When Gd3As5O12 (I-43m, cubic) is calculated with hybrid DFT (HSE06), the theoretical lowest direct bandgap is 4.67 eV.